Formula & Case & Theory & Remark & Average bond length of surface OH bridging 2 metal atoms [angstrom] & Bader group charge averaged over surface OH species with 2-fold cation coordination [e] & Mean cation–H₂O bond distance for 1-fold coordinated H₂O at the surface [angstrom] & ⟨q_Bader⟩ of μ_1-H₂O at the surface [e] \\
\hline
a free-standing (010) film of 6 cation layers cut from brookite (Pbca) TiO2 & indexed on a 9.2 × 5.4 × 5.1 Å cell, with 2 H2O taken up on each face per 47 Å² cell & r2SCAN+rVV10 & not checked against measurements & 2.01 & -0.62 & 2.13 & 0.04 \\